{"compound": "wurtzite AlN co-doped with Mg (8.33% of cation sites) and Sn (8.33% of cation sites)", "system": "stress-free, one quasi-random Al40Mg4Sn4N48 cell", "method": "DFT (PBEsol)", "remark": "the same calculation in r2SCAN+rVV10 missed its lab check", "piezoelectric coupling coefficient kt^2 [%]": 8.9}
{"compound": "wurtzite Al0.75Sc0.25N with La on 16.7% of the cation sites", "system": "stress-free, one quasi-random Al28Sc12La8N48 cell", "method": "r2SCAN+rVV10", "remark": "this method missed its lab check", "piezoelectric coupling coefficient kt^2 [%]": 11.5}
{"compound": "wurtzite Ga0.75Sc0.25N doped with 8.33% Y on the cation sites", "system": "stress-free, one quasi-random Ga32Sc12Y4N48 cell", "method": "r2SCAN meta-GGA", "remark": "not checked against measurements", "piezoelectric coupling coefficient kt^2 [%]": 10.8}
{"compound": "wurtzite AlN doped with 4.17% B on the cation sites", "system": "(0001) film at -2% biaxial strain, one quasi-random Al46B2N48 cell", "method": "DFT (PBEsol)", "remark": "the same calculation in r2SCAN+rVV10 missed its lab check", "piezoelectric coupling coefficient kt^2 [%]": 3.8}
{"compound": "wurtzite AlN with Y on 16.7% of the cation sites", "system": "(0001) film at -1% biaxial strain, one quasi-random Al40Y8N48 cell", "method": "r2SCAN meta-GGA", "remark": "the same calculation in r2SCAN+rVV10 missed its lab check", "piezoelectric coupling coefficient kt^2 [%]": 7.2}
{"compound": "wurtzite AlN co-doped with Zn (16.7% of cation sites) and Ti (16.7% of cation sites)", "system": "(0001) film at -2% biaxial strain, one quasi-random Al32Zn8Ti8N48 cell", "method": "DFT (PBEsol)", "remark": "the same calculation in r2SCAN+rVV10 missed its lab check", "piezoelectric coupling coefficient kt^2 [%]": 3.6}
{"compound": "wurtzite GaN with Gd on 16.7% of the cation sites", "system": "(0001) film at -1% biaxial strain, one quasi-random Ga40Gd8N48 cell", "method": "DFT (PBEsol)", "remark": "not checked against measurements", "piezoelectric coupling coefficient kt^2 [%]": 2.8}
{"compound": "wurtzite AlN doped with 33.3% Gd on the cation sites", "system": "(0001) film at +2% biaxial strain, one quasi-random Al32Gd16N48 cell", "method": "r2SCAN meta-GGA", "remark": "the same calculation in r2SCAN+rVV10 missed its lab check", "piezoelectric coupling coefficient kt^2 [%]": 13.0}